## OH-terminated α-cristobalite SiO$_{2}$(101) bearing 4.9 single Si–OH groups per square nanometer, surface O atom (bonded to H and Si, and to Hf of the adsorbate; 0.2 Å below the adsorbate-free surface's top heavy atom) beside the adsorbed product of the step B-O-H* + Hf(NMe2)4 → B-O-Hf(NMe2)3* + HNMe2 (earlier: BCl3 binds at O-H and loses Cl as HCl, then H2O replaces the grafted group's Cl with OH, releasing HCl (twice)), coverage 0.61 × 10¹⁴ cm⁻²
r²SCAN+rVV10 results
remark: the product may have lower forms
bond length O-H: 0.97 Å
bond length O-Si: 1.65 Å
bond length O-Hf (to the adsorbate): 2.52 Å